Relaxed structures from a DFT study of N on O's site near the interface of amorphous Al2O3 on amorphous InGa3Zn2O8

They can include metastable forms and reference structures, such as a clean host or a free molecule. Learned potentials proposed many of the starting structures, and made any amorphous part.

A periodic cell (Al52Ga30In10NO157Zn20, charge +1), relaxed in r2SCAN:
270
Lattice="11 0 0 0 11 0 0 0 25.3497" pbc="T T T"
O 7.884 9.379 0.212
Ga 8.342 3.935 0.286
O 0.306 9.926 0.299
In 2.529 3.912 0.443
Zn 7.551 0.316 0.639
O 5.6 7.211 0.648
Zn 3.611 0.687 0.697
Ga 9.607 9.102 0.933
Ga 5.55 5.253 0.95
Ga 3.477 7.371 0.98
O 3.698 5.49 1.134
O 8.977 5.507 1.103
O 5.833 3.208 1.201
In 0.022 6.216 1.246
O 1.554 7.75 1.174
O 9.004 2.853 1.633
O 3.016 2.303 1.686
Zn 10.952 2.894 1.731
O 3.314 10.103 1.732
O 0.381 1.013 1.796
Zn 1.462 9.706 1.927
O 6.314 0.356 2.15
O 9.028 10.56 2.13
O 0.819 4.496 2.33
O 9.911 7.8 2.33
Ga 6.074 2.092 2.61
O 6.035 5.529 2.773
Zn 8.336 6.385 2.763
O 3.98 7.824 2.767
O 7.301 8.002 3.049
Ga 10.315 0.379 3.194
Zn 8.734 3.617 3.349
Ga 5.668 7.305 3.336
In 7.342 10.023 3.435
Ga 2.852 2.016 3.471
Ga 3.889 9.875 3.454
O 0.419 9.839 3.64
O 4.684 2.535 3.857
Zn 4.825 4.567 3.893
O 1.009 6.746 3.871
O 7.295 2.404 3.97
Ga 10.747 8.076 3.972
O 2.884 0.346 4.14
Ga 1.315 4.845 4.087
O 10.024 1.881 4.303
O 8.74 5.228 4.304
Zn 2.852 7.163 4.314
O 5.482 9.772 4.358
O 1.79 2.983 4.576
O 3.173 5.242 4.689
O 8.716 10.665 4.927
O 3.051 8.921 5.049
O 5.26 7.23 5.171
Zn 1.673 10.316 5.188
Ga 8.341 1.498 5.265
Ga 5.544 2.429 5.556
O 5.938 4.253 5.605
O 10.062 7.969 5.644
O 0.566 4.743 5.836
Zn 10.716 2.961 5.896
Ga 4.756 8.882 5.969
O 6.701 1.145 6.178
In 7.833 4.995 6.22
Zn 4.802 5.851 6.37
O 8.789 2.873 6.532
In 2.466 3.848 6.537
O 4.083 2.443 6.714
Zn 10.798 6.35 6.659
In 9.117 9.502 6.686
O 0.655 10.256 6.771
O 4.663 10.456 6.996
O 7.083 9.081 7.168
O 0.973 2.506 7.462
O 9.206 5.755 7.505
Ga 6.452 10.799 7.507
O 6.308 5.991 7.621
O 1.327 7.097 7.619
O 3.664 5.101 7.733
Zn 1.442 0.63 7.848
O 4.236 8.052 7.773
Ga 0.897 8.798 7.956
O 8.664 0.187 8.054
Ga 4.459 1.909 8.42
In 8.044 2.242 8.52
O 10.108 8.941 8.552
Ga 3.916 9.781 8.623
Zn 2.945 6.716 8.731
O 3.185 0.684 8.829
O 6.131 1.203 8.76
In 6.201 7.794 8.782
Ga 5.439 4.819 8.937
O 7.142 4.04 9.087
O 2.11 9.476 9.147
Ga 0.379 2.724 9.261
Zn 8.821 5.16 9.296
O 0.214 0.817 9.566
O 9.659 3.239 9.56
O 4.492 3.285 9.643
O 5.561 9.719 9.59
Ga 9.57 10.894 9.736
O 1.626 3.98 9.83
O 4.873 6.298 9.938
O 7.817 7.222 9.966
Ga 9.512 7.912 9.979
O 10.187 6.269 10.335
Zn 2.221 0.07 10.486
Zn 6.241 0.292 10.617
O 8.221 1.011 10.55
O 2.295 6.91 10.728
Ga 3.101 3.326 10.839
O 9.724 9.482 11.029
In 0.82 5.429 11.229
N 2.142 1.783 11.357
O 3.197 9.787 11.504
In 9.158 2.57 11.695
Ga 4.29 6.412 11.72
Zn 7.723 6.304 11.757
O 3.524 4.667 12.036
Ga 2.218 8.33 11.98
O 5.217 0.942 12.134
O 10.904 3.66 12.064
O 8.171 4.471 12.129
O 5.976 6.936 12.376
O 10.276 1.064 12.865
Ga 1.106 1.37 12.896
Ga 9.811 9.105 12.867
O 8.412 7.869 12.979
O 0.593 8.322 12.964
O 3.456 7.452 13.076
Zn 4.101 10.447 13.14
O 0.787 5.645 13.345
Ga 6.116 1.877 13.402
Ga 6.649 8.218 13.543
O 7.983 2.114 13.609
O 2.022 10.962 13.586
O 5.963 3.692 13.666
Al 0.145 4.083 13.847
Al 7.803 4.086 13.826
Zn 4.101 4.211 13.777
O 6.25 10.007 13.808
O 1.307 2.761 14.024
Al 0.773 7.098 14.287
O 9.655 10.017 14.458
Ga 9.401 0.943 14.596
O 9.513 4.051 14.588
O 7.48 5.606 14.79
O 3.532 9.401 14.867
Al 3.782 7.615 14.97
O 5.445 1.373 15.121
O 4.189 5.756 15.073
O 5.804 7.611 15.147
O 10.351 7.277 15.278
Al 2.168 10.459 15.28
O 2.101 6.906 15.384
Al 6.338 10.835 15.378
O 3.283 3.473 15.493
Al 5.873 5.79 15.646
Al 8.807 6.471 15.683
Al 1.48 2.553 15.794
O 0.818 4.324 15.842
Al 2.526 5.173 15.842
O 7.974 0.37 15.886
O 10.521 1.917 15.895
Al 9.99 8.981 15.928
O 2.325 1.035 16.043
O 0.719 9.635 16.021
O 8.325 8.187 16.117
Al 4.769 2.721 16.165
Al 9.817 3.571 16.374
O 5.833 4.125 16.481
O 5.741 9.768 16.625
Al 6.673 8.206 16.744
O 9.018 5.194 16.933
O 8.129 2.87 16.957
O 4.037 7.7 17.066
O 6.703 6.364 17.212
Al 7.351 4.418 17.369
Al 8.001 1.198 17.47
O 2.892 10.228 17.47
O 2.625 5.276 17.598
Al 4.332 9.336 17.583
O 4.383 1.968 17.676
O 1.602 2.606 17.764
Al 1.162 9.631 17.752
Al 2.734 1.075 17.881
Al 2.849 6.937 18.124
O 10.261 9.134 18.11
O 10.391 3.507 18.191
Al 1.243 4.35 18.344
O 1.466 7.997 18.299
O 6.61 0.591 18.378
O 9.448 0.845 18.433
Al 10.995 1.832 18.501
O 6.909 8.515 18.505
O 0.973 0.231 18.558
O 0.201 5.774 18.568
Al 9.55 5.08 18.936
Al 7.32 6.804 18.952
Al 10.806 7.466 18.985
O 7.585 4.765 19.097
O 9.062 6.874 19.109
Al 5.225 1.544 19.213
Al 9.584 10.312 19.331
O 4.68 9.366 19.385
Al 6.499 9.995 19.537
O 3.425 0.933 19.639
O 3.537 6.786 19.739
O 1.943 4.277 20.074
O 6.037 6.411 20.122
O 0.551 1.927 20.222
O 6.083 2.832 20.189
O 8.117 10.231 20.245
Al 1.107 0.189 20.451
Al 6.235 4.641 20.535
Al 4.95 7.797 20.53
O 5.67 0.382 20.608
O 2.207 9.765 20.583
O 9.9 4.737 20.663
O 0.251 7.504 20.71
Al 3.88 10.514 20.689
Al 3.034 5.492 20.819
O 10.575 10.335 20.758
Al 1.389 3.039 21.239
O 6.323 8.812 21.211
O 4.455 4.573 21.363
Al 1.804 8.19 21.522
Al 6.688 1.691 21.563
Al 0.152 5.834 21.556
O 3.728 8.263 21.811
O 1.919 6.29 21.931
Al 7.703 9.662 21.88
O 8.371 2.379 21.956
O 7.288 4.883 22.028
Al 8.966 4.233 22.094
O 1.095 0.459 22.256
O 2.771 2.471 22.253
O 0.509 3.997 22.401
O 3.966 10.948 22.506
Al 10.717 10.24 22.584
O 7.079 0.142 22.746
Al 4.227 3.39 22.665
O 9.174 9.098 22.715
O 9.874 5.995 22.818
O 5.712 2.453 22.862
O 0.91 8.88 23.032
Al 2.553 0.858 23.058
O 5.099 6.422 23.308
Al 6.662 5.782 23.422
Al 4.29 7.927 23.435
Al 9.348 7.497 23.538
Al 5.444 10.839 23.515
Al 8.795 1.77 23.578
O 10.082 0.573 23.914
O 9.347 3.619 23.934
O 7.656 7.155 23.97
O 5.522 9.137 24.019
Al 0.12 3.998 24.084
O 4.119 3.502 24.43
O 2.985 8.056 24.605
O 2.168 0.585 24.716
Al 5.766 2.593 24.771
O 6.719 4.629 24.822
Al 1.153 8.436 24.779
O 5.194 0.858 24.928
O 7.594 1.958 24.877
O 0.99 5.206 24.993
O 10.361 7.74 24.978
Al 6.671 8.221 25.031
O 0.596 2.64 25.119
Al 0.475 0.782 25.28

A periodic cell (Al52Ga30In10NO157Zn20, charge +1), relaxed in r2SCAN:
270
Lattice="11 0 0 0 11 0 0 0 25.3497" pbc="T T T"
O 7.85 9.384 0.199
Ga 8.311 3.947 0.271
O 0.27 9.918 0.28
In 2.494 3.918 0.449
O 5.555 7.212 0.62
Zn 7.524 0.32 0.676
Zn 3.574 0.682 0.702
Ga 9.57 9.103 0.926
Ga 5.522 5.265 0.963
Ga 3.45 7.377 0.988
O 3.669 5.494 1.131
O 8.94 5.513 1.107
O 5.801 3.223 1.196
O 1.522 7.746 1.173
In 10.994 6.211 1.263
O 8.981 2.861 1.607
O 2.994 2.301 1.681
Zn 10.926 2.873 1.72
O 3.3 10.076 1.71
O 0.348 0.995 1.768
Zn 1.439 9.711 1.904
O 8.978 10.559 2.126
O 6.285 0.365 2.197
O 0.801 4.468 2.315
O 9.872 7.809 2.32
Ga 6.061 2.118 2.609
O 6.014 5.559 2.782
Zn 8.294 6.423 2.756
O 3.947 7.819 2.784
O 7.25 8.026 3.063
Ga 10.281 0.369 3.174
Zn 8.737 3.687 3.3
Ga 5.629 7.322 3.4
Ga 3.867 9.843 3.44
Ga 2.859 2.019 3.467
In 7.307 10.034 3.502
O 0.399 9.845 3.605
O 0.949 6.717 3.845
O 7.304 2.48 3.93
O 4.676 2.57 3.856
Zn 4.811 4.606 3.916
Ga 10.72 8.083 3.961
O 2.902 0.338 4.109
Ga 1.285 4.808 4.077
O 10.035 1.907 4.242
O 8.746 5.273 4.29
Zn 2.791 7.131 4.334
O 5.43 9.728 4.411
O 1.773 2.935 4.587
O 3.121 5.21 4.635
O 8.752 10.706 4.914
O 2.956 8.912 5.038
Zn 1.631 10.379 5.139
Ga 8.35 1.543 5.186
O 5.169 7.211 5.212
Ga 5.542 2.47 5.545
O 5.97 4.277 5.622
O 10.063 8.027 5.637
O 0.554 4.695 5.828
Zn 10.779 2.874 5.872
O 6.679 1.109 6.03
Ga 4.588 8.843 6.004
In 7.901 5.003 6.224
O 8.806 2.857 6.492
In 2.481 3.849 6.524
Zn 4.862 5.825 6.461
Zn 10.845 6.38 6.587
O 4.108 2.416 6.726
In 9.286 9.649 6.742
O 0.665 10.315 6.743
O 4.544 10.457 7.033
O 7.238 9.24 7.241
Ga 6.337 10.817 7.332
O 1.039 2.395 7.449
O 1.481 7.1 7.392
O 9.312 5.728 7.488
O 6.421 6.016 7.65
O 3.63 5.096 7.716
O 4.298 8.053 7.824
Ga 1.001 8.761 7.809
Zn 1.655 0.546 7.915
O 9.19 0.318 8.149
Ga 4.575 1.952 8.434
In 8.196 2.205 8.491
O 10.259 8.761 8.457
O 6.265 1.183 8.643
Zn 2.957 6.663 8.702
Ga 3.974 9.765 8.745
In 6.312 7.854 8.767
O 2.129 9.66 8.937
Ga 5.715 4.883 9.025
O 3.284 0.862 9.091
O 7.347 4.015 9.13
Ga 0.511 2.718 9.218
Zn 9 5.113 9.262
O 9.802 3.209 9.559
O 4.726 3.37 9.587
O 5.619 9.719 9.614
O 1.734 3.934 9.837
Ga 9.796 0.023 9.903
Ga 9.643 7.9 9.926
O 0.495 0.941 9.967
O 5.016 6.331 9.977
O 7.903 7.369 9.985
Zn 6.417 0.259 10.529
O 10.143 6.218 10.49
O 2.063 6.976 10.519
Zn 2.247 0.04 10.608
O 8.312 1.034 10.556
Ga 3.315 3.421 10.739
O 9.924 9.489 10.984
In 0.899 5.37 11.228
O 3.277 9.626 11.411
In 9.127 2.643 11.684
Zn 7.995 6.347 11.716
Ga 4.603 6.344 11.81
O 3.549 4.83 11.942
Ga 2.293 8.199 11.889
O 5.459 0.843 12.069
O 10.988 3.579 12.11
N 2.872 2.391 12.23
O 8.187 4.472 12.16
O 2.6 0.894 12.38
O 6.225 6.887 12.425
Ga 0.956 1.923 12.563
O 10.311 1.041 12.776
Ga 9.941 9.159 12.826
Zn 4.322 10.37 12.91
O 3.582 7.405 12.972
O 8.57 7.905 12.993
O 0.713 8.385 12.994
O 0.737 5.666 13.335
Ga 6.166 1.849 13.376
Zn 3.845 3.656 13.516
O 8.027 2.132 13.646
Ga 6.804 8.191 13.584
O 5.897 3.648 13.65
Al 7.741 4.093 13.825
O 6.297 9.951 13.818
Al 0.114 4.159 13.993
O 1.048 2.686 14.167
Al 0.772 7.123 14.28
O 9.709 10.048 14.433
Ga 9.448 0.966 14.575
O 3.407 9.439 14.611
O 9.467 4.098 14.658
O 7.447 5.605 14.793
Al 3.796 7.593 14.823
O 4.163 5.745 15.026
O 5.453 1.341 15.089
O 5.778 7.607 15.116
O 2.126 6.953 15.332
O 10.346 7.261 15.287
Al 6.347 10.812 15.368
O 3.246 3.421 15.458
Al 5.814 5.758 15.596
Al 2.29 10.3 15.611
Al 8.802 6.425 15.681
Al 1.486 2.562 15.83
O 0.859 4.382 15.846
Al 2.59 5.189 15.786
O 7.976 0.331 15.89
Al 9.954 8.966 15.869
O 2.285 0.99 15.958
O 10.424 1.891 16.001
Al 4.765 2.704 16.108
O 8.294 8.166 16.086
O 0.697 9.594 16.068
Al 9.693 3.521 16.423
O 5.789 4.113 16.468
O 5.69 9.753 16.593
Al 6.623 8.175 16.72
O 8.043 2.853 17.011
O 8.959 5.175 16.967
O 4.035 7.708 17.08
O 6.651 6.348 17.206
Al 7.273 4.426 17.387
O 2.879 10.171 17.382
Al 7.978 1.159 17.468
O 4.365 1.93 17.624
O 2.623 5.279 17.565
Al 4.354 9.307 17.639
O 1.591 2.589 17.731
Al 1.063 9.584 17.826
Al 2.717 1.077 17.871
Al 2.848 6.927 18.115
O 10.369 3.495 18.184
O 10.242 9.12 18.183
Al 1.212 4.367 18.28
O 1.449 7.968 18.323
O 6.584 0.549 18.378
O 0.989 0.226 18.532
O 9.419 0.82 18.458
Al 10.962 1.811 18.465
O 6.856 8.513 18.488
O 0.154 5.769 18.551
Al 9.506 5.071 18.937
Al 7.272 6.799 18.947
Al 10.764 7.443 19.006
O 7.534 4.763 19.111
O 9.015 6.866 19.116
Al 5.209 1.525 19.188
O 4.641 9.361 19.412
Al 9.533 10.299 19.368
O 3.419 0.904 19.595
Al 6.468 9.979 19.56
O 3.511 6.781 19.743
O 1.905 4.274 20.035
O 6.002 6.408 20.128
O 0.533 1.917 20.191
O 6.045 2.818 20.173
O 8.075 10.215 20.274
Al 1.071 0.191 20.457
Al 6.195 4.633 20.534
O 5.637 0.375 20.61
Al 4.912 7.776 20.562
O 2.168 9.768 20.567
O 9.863 4.724 20.661
O 0.21 7.492 20.723
Al 3.849 10.51 20.703
Al 2.995 5.478 20.801
O 10.545 10.339 20.77
Al 1.354 3.044 21.21
O 6.286 8.802 21.218
O 4.416 4.559 21.347
Al 1.768 8.183 21.524
Al 6.648 1.685 21.559
Al 0.119 5.818 21.564
O 3.682 8.283 21.816
O 1.89 6.28 21.92
Al 7.66 9.649 21.909
O 8.33 2.37 21.952
O 7.246 4.874 22.026
Al 8.922 4.225 22.092
O 2.736 2.468 22.225
O 1.063 0.461 22.256
O 0.489 3.998 22.389
O 3.932 10.959 22.508
Al 10.684 10.238 22.595
Al 4.189 3.385 22.657
O 9.143 9.091 22.72
O 7.041 0.139 22.753
O 9.835 5.983 22.817
O 5.672 2.447 22.857
O 0.879 8.876 23.028
Al 2.518 0.868 23.058
O 5.066 6.434 23.253
Al 6.622 5.787 23.414
Al 4.252 7.93 23.439
Al 9.315 7.486 23.541
Al 5.407 10.849 23.527
Al 8.75 1.76 23.577
O 10.045 0.568 23.904
O 9.315 3.612 23.921
O 7.617 7.158 23.961
O 5.485 9.143 24.014
Al 0.091 3.993 24.074
O 4.077 3.498 24.42
O 2.948 8.047 24.604
O 2.138 0.576 24.712
Al 5.729 2.598 24.771
O 6.683 4.638 24.814
Al 1.117 8.422 24.777
O 5.16 0.863 24.939
O 7.554 1.953 24.879
O 0.948 5.203 24.992
O 10.329 7.728 24.975
Al 6.638 8.228 25.026
O 0.572 2.632 25.098
Al 0.443 0.775 25.266

A periodic cell (Al52Ga30In10NO157Zn20, net moment 1 μB), relaxed in r2SCAN:
270
Lattice="11 0 0 0 11 0 0 0 25.3497" pbc="T T T"
Ga 8.362 3.904 0.223
O 7.867 9.38 0.224
O 0.286 9.907 0.278
In 2.511 3.904 0.426
Zn 7.567 0.334 0.704
Zn 3.6 0.689 0.677
O 5.616 7.197 0.741
Ga 9.587 9.093 0.925
Ga 5.542 5.237 0.953
Ga 3.428 7.34 1.002
O 5.782 3.195 1.199
O 3.683 5.47 1.153
O 8.943 5.465 1.151
In 10.976 6.191 1.245
O 1.509 7.728 1.196
O 8.972 2.824 1.611
O 2.984 2.299 1.677
Zn 10.921 2.871 1.694
O 3.288 10.114 1.723
O 0.358 0.989 1.759
Zn 1.439 9.713 1.9
O 8.989 10.558 2.131
O 6.28 0.359 2.172
O 0.774 4.47 2.328
O 9.868 7.8 2.327
Ga 6.039 2.101 2.611
O 6.012 5.509 2.79
Zn 8.302 6.409 2.76
O 3.924 7.825 2.772
O 7.262 8.004 3.097
Ga 10.292 0.38 3.16
Zn 8.687 3.686 3.272
Ga 5.622 7.292 3.3
Ga 3.847 9.873 3.443
Ga 2.822 2.019 3.46
In 7.295 10.02 3.46
O 0.383 9.837 3.607
O 4.651 2.547 3.859
O 7.274 2.457 3.944
Zn 4.774 4.583 3.894
O 0.956 6.73 3.878
Ga 10.712 8.078 3.96
O 2.856 0.35 4.13
Ga 1.268 4.825 4.075
O 10.018 1.87 4.272
O 8.733 5.25 4.298
Zn 2.803 7.146 4.321
O 5.424 9.78 4.373
O 1.753 2.959 4.579
O 3.112 5.22 4.668
O 8.674 10.691 4.916
O 2.963 8.922 5.035
O 5.17 7.231 5.14
Zn 1.609 10.347 5.145
Ga 8.327 1.535 5.206
Ga 5.519 2.467 5.547
O 5.923 4.281 5.607
O 10.034 8.003 5.637
O 0.534 4.72 5.827
Zn 10.727 2.919 5.851
Ga 4.644 8.863 5.952
O 6.68 1.166 6.127
In 7.83 5.012 6.206
Zn 4.816 5.868 6.389
O 8.777 2.889 6.486
In 2.454 3.871 6.525
Zn 10.766 6.347 6.597
O 4.075 2.463 6.716
In 9.147 9.586 6.685
O 0.564 10.287 6.711
O 4.577 10.454 6.965
O 7.115 9.17 7.201
O 0.971 2.473 7.433
Ga 6.345 10.823 7.399
O 9.202 5.765 7.493
O 1.333 7.075 7.511
O 6.325 6.034 7.635
O 3.652 5.113 7.73
Zn 1.475 0.592 7.808
O 4.223 8.062 7.771
Ga 0.87 8.767 7.831
O 8.846 0.27 8.059
Ga 4.461 1.944 8.428
In 8.052 2.238 8.458
O 10.118 8.908 8.515
Ga 3.876 9.804 8.635
O 6.141 1.194 8.702
Zn 2.91 6.718 8.699
O 3.185 0.732 8.833
In 6.194 7.844 8.761
Ga 5.469 4.858 8.924
O 2.05 9.549 8.959
O 7.146 4.019 9.073
Ga 0.382 2.748 9.206
Zn 8.797 5.138 9.252
O 9.659 3.229 9.518
O 4.527 3.328 9.635
O 5.507 9.733 9.599
O 0.278 0.867 9.655
O 1.629 3.987 9.794
Ga 9.623 10.925 9.753
O 4.866 6.325 9.949
Ga 9.499 7.935 9.945
O 7.777 7.35 9.993
Zn 2.062 0.113 10.415
O 10.058 6.255 10.385
Zn 6.3 0.266 10.555
O 8.228 0.992 10.555
O 2.121 6.932 10.619
Ga 3.121 3.401 10.806
O 9.808 9.496 11.014
In 0.754 5.42 11.16
N 2.338 1.804 11.43
O 3.079 9.759 11.353
In 9.141 2.579 11.654
Zn 7.86 6.314 11.733
Ga 4.457 6.394 11.755
Ga 2.204 8.281 11.897
O 10.955 3.574 11.975
O 3.564 4.714 12.035
O 5.278 1.01 12.066
O 8.209 4.461 12.139
O 6.098 6.907 12.41
Zn 3.856 10.873 12.703
O 10.319 1.092 12.862
Ga 1.115 1.519 12.852
Ga 9.869 9.12 12.859
O 3.512 7.479 12.989
O 8.512 7.853 12.977
O 0.648 8.338 13.003
O 0.658 5.646 13.294
Ga 6.168 1.88 13.392
O 2.063 0.057 13.527
Ga 6.752 8.24 13.541
O 8.02 2.113 13.603
O 5.984 3.687 13.66
Al 0.069 4.056 13.694
Al 7.826 4.092 13.825
Zn 4.106 4.161 13.767
O 6.482 10.038 13.759
O 1.284 2.847 14.086
Al 0.727 7.064 14.281
O 9.724 10.029 14.454
Ga 9.46 0.954 14.598
O 9.551 4.025 14.595
O 7.515 5.611 14.786
Al 3.773 7.508 14.828
O 4.228 5.716 15.025
O 5.51 1.368 15.103
O 5.796 7.622 15.095
O 3.435 9.327 15.082
Al 2.056 10.486 15.175
O 2.118 6.816 15.278
O 10.362 7.287 15.337
Al 6.481 10.857 15.304
O 3.313 3.446 15.498
Al 5.902 5.796 15.627
Al 8.798 6.499 15.726
O 8.073 0.386 15.897
O 10.563 1.908 15.914
Al 1.477 2.531 15.855
Al 2.573 5.146 15.886
O 2.327 0.982 16.048
Al 9.989 8.999 15.963
O 0.726 9.66 16.039
O 0.879 4.299 16.109
O 8.301 8.223 16.085
Al 4.816 2.711 16.162
Al 9.877 3.583 16.397
O 5.862 4.13 16.474
O 5.79 9.817 16.52
Al 6.637 8.223 16.742
Al 4.128 9.376 16.744
O 8.16 2.878 16.948
O 9.045 5.192 16.928
O 4.115 7.666 17.011
O 6.742 6.382 17.178
Al 7.381 4.424 17.366
Al 8.051 1.219 17.473
O 2.716 5.325 17.628
O 2.958 10.217 17.63
O 4.395 1.96 17.66
O 1.632 2.55 17.809
Al 1.21 9.634 17.777
Al 2.767 1.045 17.926
O 10.271 9.126 18.091
O 10.386 3.474 18.221
Al 1.264 4.361 18.245
Al 2.959 6.997 18.16
O 1.493 7.972 18.237
O 6.624 0.627 18.328
O 9.449 0.82 18.483
O 6.94 8.552 18.466
O 0.982 0.214 18.595
Al 0.011 1.817 18.555
O 0.205 5.752 18.566
Al 7.34 6.847 18.936
Al 9.559 5.069 18.96
Al 10.844 7.446 18.954
O 7.6 4.792 19.086
O 9.085 6.881 19.09
Al 5.228 1.569 19.211
Al 9.548 10.254 19.345
Al 6.471 10.077 19.387
O 4.817 9.365 19.649
O 3.494 0.945 19.669
O 3.551 6.828 19.792
O 1.951 4.269 20.039
O 6.054 2.923 20.128
O 6.049 6.454 20.091
O 8.054 10.088 20.23
O 0.552 1.898 20.269
Al 1.076 0.155 20.486
Al 6.23 4.712 20.524
O 5.809 0.474 20.624
Al 4.996 7.844 20.645
O 2.199 9.75 20.589
O 9.876 4.717 20.683
O 0.282 7.505 20.674
Al 3.875 10.482 20.681
Al 3.019 5.498 20.8
O 10.532 10.322 20.775
Al 1.394 3.059 21.225
O 4.451 4.612 21.379
Al 6.658 1.83 21.483
Al 0.139 5.837 21.541
Al 1.825 8.156 21.535
O 6.341 8.594 21.619
O 1.898 6.258 21.929
O 3.685 8.222 21.895
Al 7.7 9.58 21.897
O 8.338 2.356 21.971
O 7.271 4.892 22.031
Al 8.956 4.223 22.145
O 2.768 2.459 22.239
O 1.101 0.395 22.283
O 0.51 3.996 22.397
O 4.007 10.946 22.487
Al 10.717 10.179 22.597
Al 4.207 3.407 22.658
O 9.187 9.065 22.727
O 5.705 2.476 22.842
O 9.872 6.045 22.775
O 7.194 0.111 22.856
Al 2.57 0.839 23.044
O 0.905 8.827 23.04
Al 6.653 5.778 23.446
O 5.077 6.396 23.444
Al 8.531 1.371 23.462
Al 4.291 7.919 23.492
Al 5.464 10.812 23.532
Al 9.325 7.481 23.556
O 10.03 0.487 23.881
O 9.324 3.775 23.939
O 7.655 7.12 24.049
Al 0.09 3.983 24.071
O 5.459 9.152 24.157
O 4.096 3.498 24.421
O 2.96 8.025 24.644
O 2.158 0.577 24.702
Al 5.757 2.612 24.763
O 6.693 4.586 24.824
Al 1.132 8.396 24.785
O 5.175 0.88 24.903
O 7.586 1.931 24.865
O 0.971 5.182 25.001
O 10.34 7.712 24.997
O 0.556 2.613 25.09
Al 6.654 8.205 25.076
Al 0.448 0.765 25.233
